crystal & space group & system & theory & remark & ω_max(Γ) [cm^-1] \\
\hline
rhombohedral Ti2Pt2GeSi & R3m, No. 160 & - & PBEsol & without LO-TO splitting & 325 \\
MoSi2-type Cr2Al & - & ε_biax = +1.6% in the (110) plane & HISS & without LO-TO splitting & 449 \\